DFT results

Crystal  System  Method  Remark  Base-10 logarithm of the diffusivity prefactor D0 in cm²/s in the +1 charge state, 100–400 °C
H interstitial in amorphous In-Ga-O (In:Ga = 1:2)  model 6 (180 atoms/cell)  HSE06 (relaxed in HSE06) + transition-state theory with r²SCAN prefactors  a learned potential made the glass; the activation energy is too high, to judge by measurements  -1.9